1. NpNi2Ge2(100) [I4/mmm], 8.0 Å film: rVV10 (remark: not the ground state) density of states within about 0.2 eV of the Fermi level 1.130 states/eV per atom, spin polarisation near the Fermi level 53.28 %, largest spin moment on one atom 3.729 μB